Relaxed structures from a DFT study of interstitial H near the interface of Al2SiO5 on GaN(0001)

They can include metastable forms and reference structures, such as a clean host or a free molecule. Learned potentials proposed many of the starting structures, and made any amorphous part.

A periodic cell (Al60Ga150H9N150O152Si30, charge +1), relaxed in HSE06:
551
Lattice="11.037 11.47 0 -11.92 11.47 0 0.5053 -0.5656 23.5528" pbc="T T T"
N -4.231 8.601 0.05
N 7.201 8.607 0.027
N -10.491 10.139 0.044
N -8.337 12.396 0.03
N 0.458 1.665 0.061
N 2.689 3.966 0.078
N -3.407 5.558 0.089
N -1.175 7.852 0.07
N 1.015 10.143 0.075
N -2.096 10.871 0.083
N 9.364 10.871 0.073
N 3.129 12.412 0.088
N 0.03 13.132 0.067
N 2.253 15.449 0.104
N -3.854 17.025 0.076
N -1.649 19.316 0.067
N 4.075 9.399 0.191
Ga -7.841 7.541 0.54
Ga 3.611 7.525 0.54
Ga -3.462 12.198 0.5
Ga 8.014 12.205 0.495
Ga -6.539 12.962 0.495
Ga 4.932 12.976 0.52
Ga -4.35 15.199 0.539
Ga -0.799 3.01 0.64
Ga 1.412 5.294 0.625
Ga -1.606 6.008 0.617
Ga -4.785 6.83 0.636
Ga -5.625 9.831 0.562
Ga 5.89 9.875 0.617
Ga -8.663 10.556 0.591
Ga -1.238 14.473 0.646
Ga 7.126 15.21 0.559
Ga -7.419 15.981 0.577
Ga 4.066 15.994 0.597
Ga 0.974 16.781 0.641
Ga -2.051 17.475 0.618
Ga -5.227 18.294 0.638
Ga 0.598 8.331 0.678
Ga -2.538 9.082 0.731
Ga -11.82 11.379 0.717
Ga -0.345 11.385 0.729
Ga -9.683 13.661 0.688
Ga 1.786 13.696 0.719
Ga 0.137 19.806 0.657
Ga -2.999 20.547 0.71
Ga 2.726 10.659 0.791
N -3.883 3.744 2.522
N -7.865 7.566 2.535
N 3.614 7.574 2.53
N -5.631 9.883 2.527
N -3.452 12.162 2.48
N 8.019 12.162 2.476
N -6.526 12.919 2.475
N 4.948 12.919 2.498
N -4.326 15.212 2.508
N -7.414 15.975 2.544
N -0.793 2.986 2.585
N 1.425 5.302 2.575
N -1.653 6.044 2.57
N -4.758 6.814 2.589
N 0.564 8.34 2.604
N -2.53 9.102 2.643
N 5.848 9.888 2.559
N -8.724 10.621 2.552
N -11.832 11.381 2.632
N -0.351 11.383 2.645
N -9.632 13.666 2.61
N 1.843 13.677 2.639
N -1.234 14.452 2.593
N 4.066 15.974 2.564
N 0.981 16.775 2.589
N -2.1 17.512 2.572
N -5.203 18.285 2.584
N 0.114 19.807 2.588
N -2.985 20.571 2.627
N 2.735 10.645 2.682
Ga 0.523 1.704 3.245
Ga -2.57 2.473 3.175
Ga 2.747 4 3.191
Ga -0.338 4.77 3.214
Ga -3.435 5.53 3.187
Ga -6.536 6.296 3.179
Ga 4.941 6.291 3.175
Ga 1.883 7.064 3.242
Ga -1.208 7.817 3.24
Ga -4.324 8.598 3.21
Ga 7.158 8.592 3.223
Ga -7.4 9.345 3.176
Ga 4.079 9.343 3.215
Ga -10.478 10.12 3.234
Ga -2.137 10.902 3.232
Ga 9.344 10.898 3.221
Ga -5.209 11.66 3.168
Ga 6.272 11.67 3.194
Ga -8.279 12.397 3.193
Ga -3.014 13.942 3.174
Ga -6.09 14.701 3.158
Ga 5.391 14.708 3.175
Ga 2.304 15.484 3.21
Ga -0.781 16.241 3.217
Ga -3.878 16.994 3.183
Ga 1.44 18.542 3.237
Ga -1.651 19.29 3.229
Ga 0.97 10.117 3.293
Ga 3.2 12.435 3.256
Ga 0.078 13.178 3.266
N -2.556 2.465 5.129
N 2.742 3.992 5.147
N -3.431 5.527 5.141
N -6.533 6.296 5.135
N 4.944 6.294 5.13
N -7.407 9.355 5.139
N -5.201 11.655 5.128
N 6.276 11.658 5.146
N -8.29 12.404 5.15
N -2.999 13.937 5.129
N -6.088 14.704 5.116
N 5.391 14.705 5.13
N -3.874 16.997 5.138
N 0.536 1.698 5.189
N -0.335 4.762 5.157
N 1.869 7.065 5.183
N -1.211 7.83 5.182
N -4.322 8.598 5.16
N 7.156 8.596 5.166
N 4.072 9.352 5.164
N -10.491 10.126 5.18
N 0.977 10.123 5.221
N -2.117 10.894 5.175
N 9.361 10.893 5.166
N 3.189 12.416 5.195
N 0.093 13.169 5.207
N 2.3 15.467 5.164
N -0.778 16.233 5.161
N 1.427 18.539 5.18
N -1.654 19.304 5.174
Ga 0.093 -0.087 5.825
Ga 2.31 2.211 5.804
Ga -0.792 2.979 5.785
Ga -3.88 3.74 5.768
Ga 4.509 4.511 5.769
Ga 1.431 5.271 5.794
Ga -1.662 6.037 5.779
Ga -4.771 6.803 5.768
Ga 6.707 6.8 5.769
Ga -7.836 7.575 5.797
Ga 3.642 7.566 5.806
Ga 0.552 8.337 5.843
Ga -2.555 9.102 5.799
Ga 8.926 9.103 5.798
Ga -5.651 9.87 5.789
Ga 5.831 9.87 5.801
Ga -8.723 10.622 5.815
Ga 2.752 10.624 5.836
Ga -0.357 11.388 5.849
Ga -3.442 12.164 5.794
Ga 8.043 12.164 5.798
Ga -6.529 12.928 5.772
Ga 4.954 12.935 5.8
Ga 1.862 13.692 5.83
Ga -1.238 14.453 5.791
Ga -4.325 15.209 5.763
Ga 4.068 15.987 5.778
Ga 0.987 16.75 5.798
Ga -2.104 17.512 5.775
Ga 0.113 19.818 5.825
N -0.784 2.978 7.733
N -3.879 3.734 7.72
N 4.501 4.513 7.721
N 1.433 5.275 7.739
N -1.65 6.038 7.719
N -4.775 6.799 7.717
N 6.703 6.798 7.717
N -7.834 7.57 7.742
N 3.643 7.563 7.746
N -2.549 9.096 7.75
N 8.93 9.097 7.748
N -5.656 9.871 7.743
N 5.825 9.872 7.749
N -3.425 12.16 7.743
N 8.054 12.16 7.744
N -6.537 12.935 7.719
N 4.941 12.936 7.74
N -1.227 14.451 7.739
N -4.32 15.206 7.715
N 4.061 15.985 7.728
N 0.993 16.75 7.743
N -2.09 17.514 7.717
N 0.086 -0.093 7.789
N 2.303 2.206 7.771
N 0.565 8.355 7.789
N -8.731 10.62 7.779
N 2.746 10.617 7.795
N -0.357 11.379 7.806
N 1.86 13.68 7.793
N 0.125 19.833 7.777
Ga -3.43 5.534 8.306
Ga -5.206 11.668 8.341
Ga -3.869 17.006 8.305
Ga 0.523 1.699 8.387
Ga -2.543 2.476 8.373
Ga 2.75 4.004 8.385
Ga -0.329 4.759 8.353
Ga -6.535 6.286 8.398
Ga 4.944 6.281 8.398
Ga 1.887 7.055 8.392
Ga -1.209 7.823 8.365
Ga -4.327 8.581 8.357
Ga 7.155 8.581 8.359
Ga -7.413 9.334 8.429
Ga 4.068 9.327 8.429
Ga -2.134 10.869 8.426
Ga 9.348 10.871 8.422
Ga 6.275 11.669 8.35
Ga -8.279 12.398 8.399
Ga 3.197 12.396 8.415
Ga 0.077 13.172 8.399
Ga -2.987 13.947 8.372
Ga -6.097 14.72 8.355
Ga 5.38 14.724 8.367
Ga 2.31 15.482 8.394
Ga -0.769 16.234 8.355
Ga 1.447 18.534 8.385
Ga -1.645 19.298 8.362
Ga -10.488 10.143 8.467
Ga 0.986 10.138 8.476
N -3.408 5.544 10.231
N -3.843 17.018 10.23
N -2.529 2.491 10.332
N -0.315 4.751 10.302
N 1.894 7.05 10.322
N -1.173 7.807 10.3
N -4.337 8.566 10.296
N 7.143 8.566 10.295
N -5.207 11.696 10.266
N 6.267 11.697 10.271
N -2.97 13.963 10.332
N -6.101 14.737 10.302
N 5.372 14.737 10.311
N -0.751 16.227 10.305
N 1.455 18.529 10.317
N -1.608 19.287 10.3
N 0.507 1.693 10.352
N 2.737 4.003 10.354
N -6.541 6.261 10.355
N 4.941 6.259 10.355
N -7.415 9.308 10.387
N 4.069 9.293 10.378
N -2.169 10.857 10.403
N 9.307 10.86 10.399
N -8.275 12.395 10.366
N 3.196 12.387 10.383
N 0.061 13.165 10.36
N 2.299 15.478 10.36
N -10.497 10.178 10.482
N 0.975 10.167 10.487
Ga -1.651 6.034 10.848
Ga -4.32 15.266 10.85
Ga -2.086 17.513 10.846
Ga 2.29 2.203 10.88
Ga -3.881 3.791 10.853
Ga -4.761 6.776 10.884
Ga 6.721 6.777 10.884
Ga 0.579 8.318 10.942
Ga -5.633 9.883 10.889
Ga 5.843 9.881 10.889
Ga -6.511 12.94 10.928
Ga 4.961 12.939 10.939
Ga 1.845 13.678 10.884
Ga 0.992 16.776 10.95
Ga 0.146 19.8 10.941
Ga -0.777 3.003 10.972
Ga 4.498 4.507 11.024
Ga 1.426 5.296 10.952
Ga -2.57 9.015 10.996
Ga 8.909 9.02 10.995
Ga -0.433 11.408 11.044
Ga 11.042 11.408 11.037
Ga -3.477 12.185 10.954
Ga 7.996 12.186 10.959
Ga -1.219 14.48 10.974
Ga 4.057 15.979 11.042
Ga -7.84 7.524 11.104
Ga 3.636 7.516 11.109
Ga -8.664 10.611 11.113
Ga 2.813 10.589 11.101
H -2.454 8.65 12.481
H -2.909 20.123 12.48
O -5.471 10.315 12.606
O 6.009 10.324 12.602
O 2.253 2.063 12.748
O -3.912 3.823 12.7
O -1.695 5.655 12.69
O -4.637 6.399 12.669
O 1.789 13.569 12.744
O -4.337 15.301 12.7
O -2.118 17.146 12.691
O -5.062 17.882 12.672
O 0.556 19.687 12.748
O 0.954 8.17 12.754
O -3.565 12.546 12.824
O 7.897 12.559 12.827
O -6.447 13.291 12.793
O 5.009 13.292 12.799
O 0.749 16.943 12.85
O -0.397 0.377 12.888
O -0.364 3.148 12.878
O 4.165 4.163 12.891
O 1.164 5.445 12.851
O 3.553 7.052 12.884
O 3.289 10.427 12.869
O -8.183 10.601 12.892
O -0.827 11.849 12.898
O -0.81 14.637 12.879
O 3.713 15.634 12.914
O 3.134 18.558 12.885
Al -4.788 13.731 13.406
Al 6.664 13.731 13.42
Al 0.621 1.764 13.506
Al -0.353 4.82 13.485
Al -3.291 5.419 13.496
Al 0.175 13.255 13.511
Al -0.768 16.312 13.475
Al -3.713 16.907 13.497
Al -8.034 13.719 13.578
Al 3.418 13.712 13.599
Al 2.137 6.636 13.776
Al 1.721 18.137 13.78
Al -2.408 11.645 13.875
Al 9.064 11.669 13.876
O -3.326 10.081 14.001
O 8.149 10.105 14.001
Si -5.011 10.059 14.086
Si 6.466 10.081 14.085
Si 0.554 8.803 14.183
Si 0.137 20.311 14.178
Al -5.122 7.031 14.271
Al 6.378 7.058 14.272
Si 4.288 4.779 14.416
O 1.334 10.187 14.446
Si 2.863 10.792 14.357
Si -8.598 10.858 14.409
Si 3.834 16.233 14.443
O -1.403 20.381 14.441
O -0.979 8.858 14.487
O -10.109 10.214 14.468
O -3.348 7.022 14.604
O -5.518 8.636 14.627
O 5.967 8.658 14.633
O 3.007 12.357 14.625
O -3.769 18.521 14.601
O -8.428 12.434 14.737
O 5.548 5.635 14.825
Al -2.643 8.617 14.839
Al 8.862 8.648 14.821
O 5.12 17.061 14.836
O -2.73 4.473 14.873
O -3.156 15.971 14.882
O 2.925 5.458 15.069
O 1.158 7.521 15.076
O 6.043 11.202 15.134
O -4.731 13.846 15.081
O 6.661 13.879 15.093
O -7.757 14.73 15.097
O 3.637 14.722 15.132
O 2.517 16.992 15.099
O 0.723 19.017 15.065
O 0.792 1.662 15.169
O -5.417 11.163 15.156
O 0.347 13.2 15.186
O -0.31 5.245 15.261
O -0.707 16.723 15.25
O -2.164 12.192 15.459
O 9.249 12.253 15.452
O -7.903 10.303 15.844
O 3.561 10.285 15.817
Si -1.735 4.758 16.032
Si -2.127 16.232 16.017
Al 0.088 6.743 16.419
O -2.854 9.2 16.418
O 8.667 9.242 16.399
Al -0.325 18.24 16.421
Al 1.115 0.917 16.627
Al -6.262 11.039 16.648
Al 5.149 11.122 16.594
Al 0.637 12.286 16.555
Al -8.145 13.742 16.614
Si -5.178 13.883 16.569
Si 6.23 13.914 16.587
O -6.519 12.931 16.823
O 4.859 13 16.834
Al 3.17 13.895 16.75
O -1.787 14.842 16.836
O -1.43 3.387 16.897
Al 2.699 4.924 16.9
O -10.681 10.649 16.916
O 0.782 10.573 16.879
O -2.188 17.586 16.95
O 1.616 3.5 16.956
O -1.792 6.114 16.96
Al -2.385 12.81 16.998
Al 9.033 12.819 17.008
O 1.357 14.982 16.962
Al 2.351 16.533 16.963
O -5.343 15.324 17.214
O 6.171 15.358 17.247
O 2.258 12.448 17.288
O -9.17 12.475 17.327
O 1.455 6.139 17.389
O -0.287 8.135 17.415
Al 2.665 10.635 17.363
Al -8.8 10.655 17.401
O 1.029 17.661 17.418
O -0.732 19.657 17.358
O -4.08 13.088 17.542
O 3.896 6.582 17.61
O 7.325 13.078 17.552
O 3.956 3.785 17.666
O -4.776 6.787 17.748
O 6.742 6.768 17.678
O 6.564 10.127 17.729
Al -0.188 14.71 17.679
O 3.573 15.372 17.748
O 3.45 18.092 17.713
Al 0.147 3.262 17.766
Si -3.31 9.687 17.828
Si 8.172 9.69 17.808
O -4.921 10.122 17.766
O -0.196 1.407 17.906
O -0.599 12.852 17.867
Si 0.425 9.413 17.972
Si -0.032 20.923 17.957
Al -3.055 6.742 18.223
O 2.06 9.036 18.161
O -9.443 9.067 18.189
O -7.237 10.787 18.21
O 4.229 10.8 18.179
O -2.515 11.163 18.223
O 8.922 11.186 18.235
Al -3.463 18.188 18.206
Si 5.329 6.813 18.406
Al 2.413 7.282 18.367
Si -6.16 6.9 18.543
Al 1.966 18.804 18.458
Al -6.429 15.471 18.561
Al 5.115 15.555 18.608
O -3.02 8.44 18.828
O 8.449 8.428 18.796
O -0.587 15.553 19.142
O -0.195 4.122 19.237
O 4.965 8.268 19.167
Al -6.013 10.057 19.226
Al 5.501 10.127 19.158
O -0.179 10.196 19.215
Al -1.141 11.606 19.246
O -0.685 21.658 19.203
O -2.674 5.339 19.295
O -6.5 8.304 19.302
Al 10.307 11.614 19.253
O -3.063 16.77 19.257
Al -4.366 13.19 19.396
Al 7.071 13.201 19.403
O -2.352 2.57 19.502
O 5.355 5.539 19.464
O -2.739 14.003 19.484
O -5.736 14.249 19.632
O 4.939 17.055 19.565
Si -1.763 4.116 19.707
O 5.73 14.281 19.658
Si -2.131 15.552 19.657
O 2.144 6.996 20.01
O -4.797 11.534 19.972
O 6.587 11.536 19.974
O 1.63 18.433 20.063
O -0.812 0.905 20.901
Al 4.605 8.243 20.944
O -1.198 12.354 20.899
O 5.362 9.904 21.028
O -6.115 10.022 21.086
O 1.4 2.558 21.311
O -1.392 3.845 21.33
O 2.312 4.706 21.277
O -2.031 7.332 21.309
O 6.335 7.444 21.261
O 8.014 9.833 21.33
O -10.195 11.09 21.307
O 1.397 11.096 21.338
O -4.255 13.442 21.343
O 0.989 14.035 21.329
O -1.773 15.283 21.287
O 1.887 16.199 21.327
O -2.541 18.771 21.313
O -5.102 7.481 21.357
O -8.551 9.047 21.377
O 3.03 9.011 21.431
O -3.426 9.842 21.361
O 7.193 13.409 21.354
O -7.322 14.086 21.41
O 4.159 14.056 21.446
Al -2.066 2.148 21.532
Al 5.658 5.832 21.549
Al -5.805 5.871 21.521
O 0.38 6.066 21.473
Si 2.358 6.333 21.469
O 4.039 6.62 21.463
Al -6.867 8.438 21.53
O 0.324 8.649 21.477
Si -4.709 10.79 21.486
Si 6.722 10.758 21.476
Al -2.469 13.608 21.517
Si -5.688 14.384 21.503
Si 5.783 14.389 21.533
O -5.237 15.928 21.481
O 6.242 15.93 21.515
O -0.161 17.493 21.479
Si 1.982 17.829 21.506
O 3.616 18.152 21.514
O -0.213 20.111 21.463
Al 0.451 4.222 21.551
Al 0.03 15.703 21.598
Al -3.525 8.124 21.703
Al 7.903 8.115 21.677
Al 0.814 0.984 21.761
Al 3.035 3.195 21.788
Si -9.964 9.588 21.823
Al 0.425 12.446 21.76
Al 2.611 14.68 21.814
Si -0.554 7.343 21.877
Si 1.605 9.591 21.855
Si -1.051 18.781 21.864
H -2.944 4.998 22.625
H -1.594 10.232 22.619
H 9.88 10.23 22.609
H -7.882 11.83 22.564
H 3.551 11.805 22.626
H -3.379 16.475 22.611
H 4.389 9.107 22.788
N 6.704 11.113 23.243
N -4.737 11.128 23.255
N -2.024 1.936 23.429
N 2.324 6.528 23.358
N -2.452 13.402 23.42
N -5.612 14.161 23.411
N 5.87 14.16 23.435
N 1.871 18.001 23.374
N 0.21 4.18 23.501
N -6.003 5.719 23.541
N 5.467 5.732 23.529
N -6.845 8.742 23.497
N -0.229 15.643 23.53
